Calculated properties

Crystal; Case; Method; Remark; Result
amorphous SiO2 surface bearing 4.1 OH groups per nm²; reaction O-H* + Ni(dmap)2 → O-Ni(dmap)* + Hdmap (Ni(dmap)2 = bis(1-dimethylamino-2-propoxo)nickel), lateral cell area 1.45 nm², under 10 Pa of gas; transition-state theory on rev-vdW-DF2//r2SCAN+rVV10; "this method missed its lab check on sticking probabilities; a spin crossing wasn't calculated; a structure isn't fully relaxed; an unconfirmed saddle; its electronic state is in doubt; one patch of a glass that a learned potential made; the path was followed in a higher electronic state; the slab has a lower form; with estimated vibrations"; "Arrhenius activation energy of the reaction from the adsorbed state at 250 °C 0.57 eV; log10 of the surface reaction rate constant relative to the adsorbed state, k in s⁻¹, T = 250 °C 4.3; log10(k_−1/s⁻¹) for the reverse step at 250 °C 11.7; log10 of the reaction probability at 250 °C -0.1"
amorphous HfO2 surface bearing 6.7 OH groups per nm²; "reaction [C7H5O2]* + HfCl4 → Cl* + [C7H5O2]HfCl3* at a full inhibitor layer of benzoic acid (bound by PhCOOH + OH* → C7H5O2* + H2O; 5.0 per nm²), lateral cell area 1.19 nm², under 10 Pa of gas"; transition-state theory on rev-vdW-DF2//r2SCAN+rVV10; "not checked against measurements; from a constrained structure, not a true saddle; one patch of a glass that a learned potential made; with estimated vibrations"; "Arrhenius activation energy of the reaction from the adsorbed state at 250 °C 3.71 eV; log10 of the surface reaction rate constant relative to the adsorbed state, k in s⁻¹, T = 250 °C -24.3; log10 of the reaction probability at 250 °C -38.2"
TiN(111) surface with a full O monolayer at bulk-continuation N sites, one in three O present as O-H; "reaction O-H* + HfCl4 → O-HfCl3* + HCl at a full inhibitor layer of 3-hexyne (bound by hexyne + H* → C6H11*; 3.1 per nm²), less one molecule per cell,, lateral cell area 1.62 nm², under 10 Pa of gas"; transition-state theory on optB88-vdW//r2SCAN+rVV10; "not checked against measurements; the top may be a constrained point on the way into the layer; with estimated vibrations"; "Arrhenius activation energy of the reaction from the adsorbed state at 250 °C 0.51 eV; log10 of the surface reaction rate constant relative to the adsorbed state, k in s⁻¹, T = 250 °C 6.0; log10(k_−1/s⁻¹) for the reverse step at 250 °C 3.8; log10 of the reaction probability at 250 °C -4.9"